With DFT (PBEsol), we obtain for Fe₂Ni₁₂AlGa in I4/mmm, tetragonal an energy relative to the composition-weighted average of FeNi₆Ga and FeNi₆Al in their P4/mmm forms of 0.884 meV/atom.